Simulation summary

With r2SCAN shifted to the HSE06 gap, we obtain for O15Pd5Sr6 (C2, No. 5) a computed onset above band gap of 0.09 eV, an onset of direct absorption at 10 per μm of 3.23 eV, a direct absorption at 589 nm of 0.00 per μm and an efficiency of an ideal solar cell 0.5 μm thick by direct absorption of 9.6 %.
With r2SCAN, we obtain for LaMg5Ni (Cmcm, No. 63) a nearest neighbours (La–Ni) of 2.64 Å, a nearest neighbours (Mg–Ni) of 2.70 Å and a nearest neighbours (Mg–Mg) of 3.01 Å.
Calculations on AmH6IrNa (F-43m, No. 216) with r2SCAN yield a site moments (Am) of 6.28 μB.
Calculations on Co5Fe2Ir (I4/mmm, No. 139) with r2SCAN yield a computed band gap with spin-orbit coupling of 0.00 eV.